Computed values

Ag2MgSiTe4 [I-42m], Te vacancy / r2SCAN+rVV10 with HSE06 band edges (remark: further charges may be stable) / unpaired electrons (charge +2) 0.00 / unpaired electrons (charge +1) 1 / unpaired electrons (charge 0) 0.00
ZrSe3 [P21/m], N on Se's site, site 2e at 0.61 0.25 0.83 / r2SCAN+rVV10 with HSE06 band edges / unpaired electrons (charge 0) 1 / unpaired electrons (charge -1) 0.00
TlAlSiO4 [Pnma], Pb on Tl's site / r2SCAN with HSE06 band edges (remark: further charges may be stable) / unpaired electrons (charge +1) 0.00 / unpaired electrons (charge 0) 1
SnS$_2$ (tin(IV) sulfide) [R$\bar{3}$m, no. 166], O$_\text{S}$ defect, site 6c at 0 0 0.14 / r2SCAN+rVV10 with HSE06 band edges / unpaired electrons (charge +1) 1 / unpaired electrons (charge 0) 0.00
Al$_2$MgO$_6$Ti [R3, no. 146], Nb$_\text{Ti}$ defect / r2SCAN with HSE06 band edges / unpaired electrons (charge +1) 0.00 / unpaired electrons (charge 0) 1
CdF$_6$Sn [R$\bar{3}$, no. 148], Cd$_\text{i}$ defect / r2SCAN with HSE06 band edges (remark: further charges may be stable) / unpaired electrons (charge +2) 0.00 / unpaired electrons (charge +1) 1
AgZn2GaO4 [I-42m], Ag vacancy / r2SCAN with HSE06 band edges (remark: further charges may be stable) / unpaired electrons (charge 0) 1 / unpaired electrons (charge -1) 0.00
Sr7Zr(BO3)6 [R-3], Nb on Zr's site / r2SCAN with HSE06 band edges / unpaired electrons (charge +1) 0.00 / unpaired electrons (charge 0) 1 / unpaired electrons (charge -1) 2 / unpaired electrons (charge -2) 3
BaHfN$_2$ [P4/nmm, no. 129], N$_\text{i}$ defect / r2SCAN with HSE06 band edges (remark: further charges may be stable) / unpaired electrons (charge +1) 2 / unpaired electrons (charge 0) 1 / unpaired electrons (charge -1) 0.00
CdO$_2$Zn [Pna2$_1$, no. 33], V$_\text{Cd}$ defect / r2SCAN with HSE06 band edges / unpaired electrons (charge +1) 1 / unpaired electrons (charge 0) 0.00 / unpaired electrons (charge -1) 1 / unpaired electrons (charge -2) 0.00
alpha-As2Te3 [C2/m], Ge on As's site, site 4i at 0.29 0 0.86 / r2SCAN+rVV10 with HSE06 band edges (remark: further charges may be stable) / unpaired electrons (charge 0) 1 / unpaired electrons (charge -1) 0.00
Ba$_3$ZnNb$_2$O$_9$ (barium zinc niobate) [P$\bar{3}$m1, no. 164], Zn$_\text{Ba}$ defect, site 2d at 1/3 2/3 0.34 / r2SCAN with HSE06 band edges (remark: further charges may be stable) / unpaired electrons (charge +3) 1 / unpaired electrons (charge +2) 0.00 / unpaired electrons (charge 0) 0.00
beta-silicon nitride [P6$_3$/m, no. 176], Al$_\text{i}$ defect / r2SCAN with HSE06 band edges (remark: further charges may be stable) / unpaired electrons (charge +3) 0.00 / unpaired electrons (charge +2) 1 / unpaired electrons (charge +1) 0.00 / unpaired electrons (charge 0) 1 / unpaired electrons (charge -2) 1 / unpaired electrons (charge -3) 0.00
B$_5$Lu$_3$O$_{12}$ [Pmna, no. 53], B$_\text{i}$ defect / r2SCAN with HSE06 band edges (remark: further charges may be stable) / unpaired electrons (charge +3) 0.00 / unpaired electrons (charge +2) 1 / unpaired electrons (charge +1) 0.00 / unpaired electrons (charge -1) 0.00 / unpaired electrons (charge -2) 1 / unpaired electrons (charge -3) 0.00
AlSb$_3$Sr$_3$ [Cmce, no. 64], V$_\text{Sb}$ defect, site 16g at 0.16 0.21 0.62 / r2SCAN+rVV10 with HSE06 band edges (remark: further charges may be stable) / unpaired electrons (charge +2) 1 / unpaired electrons (charge +1) 0.00
Ca$_2$HNaO$_9$Si$_3$ [P$\bar{1}$, no. 2], V$_\text{Si}$ defect, site 2i at 0.15 0.55 0.78 / r2SCAN with HSE06 band edges / unpaired electrons (charge +2) 0.00 / unpaired electrons (charge +1) 1 / unpaired electrons (charge 0) 0.00 / unpaired electrons (charge -1) 1 / unpaired electrons (charge -2) 0.00 / unpaired electrons (charge -4) 0.00